α-MgH2 [P42/mnm], In substituting for Mg, 1 in 16 by DFT-r2SCAN -> lattice parameter a 4.503 Å, lattice parameter c 3.021 Å, average distance from the dopant site to its 6 nearest neighbors 2.054 Å, ΔV/V (per-atom volumes) 2.429 %
Ge2SeTe [P21/m], sheet, 1 layer by HSE06@PBE -> VBM depth below vacuum 4.36 eV